Calculated properties

With DFT-r2SCAN, we obtain for the (100) surface plane of Sr-Pd-Cu-Ga compound Sr<sub>2</sub>PdCuGa<sub>4</sub> in No. 38 (terminated by half a layer of Ga, with Ga and SrCu beneath and, on the other side, terminated by half a layer of Ga, with SrPd beneath) a mean specific surface energy of 1.00 J/m2 and a mean tensile surface stress τ (in-plane average) of 0.2 N/m. With DFT-r2SCAN, we obtain for lithium substituting for gallium next to boron substituting for gallium in wurtzite GaN in No. 186 an E<sub>rel</sub> (lowest found at r = 4.5 Å, q = -2, zero at the nearest pair) of 0.14 eV. Calculations on the (20-1) surface of CaGe4O9 in C2 (ending in O over Ge) with DFT-r2SCAN yield a mean specific surface energy of 1.21 J/m2, an occupied surface-state level above the bulk VBM of 0.75 eV, a bulk CBM minus lowest unoccupied surface-state energy of 0.25 eV and a mean tensile surface stress τ (in-plane average) of 0.6 N/m. With DFT-r2SCAN, we obtain for H<sub>i</sub> migration in zinc-blende GaSb (singly positive) a three-dimensional diffusion barrier of 0.55 eV. Calculations on the (10-11) surface plane of MgCN<sub>2</sub> in No. 194 (terminated by half a layer of Mg, with N beneath, from the bulk band edges) with DFT-r2SCAN yield an EA of 0.5 eV. With r2SCAN with HSE06 band edges, we obtain for Si on N's site in Sr2O(CN2) in R-3m a (0/1−) CTL above the VBM of 2.61 eV and a (0/1−) CTL below the CBM of 2.31 eV. With DFT-r2SCAN, we obtain for an oxygen monovacancy next to titanium substituting for hafnium in hafnium oxide HfO<sub>2</sub> in No. 29 a metastable (1+/0) CTL above the VBM of 3.24 eV, a metastable (0/1−) CTL above the VBM of 3.68 eV, a metastable (2−/3−) CTL above the VBM of 4.67 eV and a metastable (3−/4−) CTL above the VBM of 4.89 eV. With r2SCAN+rVV10, we obtain for C2H7CeO8S in P-1 a centre-to-centre layer separation in the crystal of 8.02 Å and a closest atomic contact between neighboring layers of 1.73 Å. Calculations on the (100) surface plane of K<sub>2</sub>PbNi(NO<sub>2</sub>)<sub>6</sub> in No. 202 (terminated by 2 O, with half a layer of K and N beneath) with r2SCAN+U yield a surface energy per unit area of 0.3 J/m2. With r2SCAN+rVV10, we obtain for the cobalt tin tantalum selenide Co<sub>2</sub>SnTa<sub>4</sub>Se<sub>12</sub> in No. 12 an exfoliation energy (E<sub>exf</sub>) of 20.8 meV/Å^2, an E<sub>exfol</sub>/atom of 71 meV atom⁻¹, a monolayer density of states at the Fermi level of 0.13 per eV per atom, a VB–CB overlap (monolayer) of 0.07 eV and a monolayer work function of 5.41 eV. Calculations on the (0001) surface plane of Li-Ba compound Li<sub>4</sub>Ba in No. 194 (Li-terminated, with 3 Li beneath) with DFT-r2SCAN yield an E<sub>vac</sub> − E<sub>F</sub> of 2.9 eV. With DFT-HSE06, we obtain for C on P's site next to a vacancy of In in zinc-blende InP in F-43m (remark: C_P–v_In(+1) can rearrange into a lower defect; C_P–v_In can rearrange into a lower defect; v_In(0) can rearrange into a lower defect; the host may rearrange around v_In(0); v_In can rearrange into a lower defect) a pair binding energy (C<sub>P</sub> (q = -1) + V<sub>In</sub> (q = 0) + 2 h⁺ -> (C<sub>P</sub>-V<sub>In</sub>) (q = +1), positive means attraction) of 2.43 eV.